First-principles data

Within r²SCAN, C40 tantalum digermanide is found to have a critical temperature for superconductivity with Coulomb parameter μ* = 0.10 of 4.3 K and a critical temperature for superconductivity with Coulomb parameter μ* = 0.16 of 1.9 K.